Simulation summary

compound	symmetry	method	remark	result
UO2(OH)2	Cmce	r2SCAN+rVV10	-	C11 162 GPa; C12 7.9 GPa; C13 67.3 GPa; C22 139 GPa; C23 22.8 GPa; C33 105 GPa
ZnGe2F6	C2/c	r2SCAN+rVV10	elastically unstable	C11 22.4 GPa; C12 8.7 GPa; C13 6.1 GPa; C22 18.0 GPa; C23 3.2 GPa; C33 33.0 GPa
triclinic C₂₅H₃₅NO₄	P1, no. 1	r2SCAN+rVV10	-	C44 4.0 GPa; C55 6.6 GPa; C66 5.8 GPa; C14 0.2 GPa; C15 -2.0 GPa; C16 -0.1 GPa
orthorhombic Cu₄Sr₃	Cmcm, no. 63	r2SCAN	-	C11 71.6 GPa; C12 30.6 GPa; C13 35.0 GPa; C22 55.9 GPa; C23 24.9 GPa; C33 52.1 GPa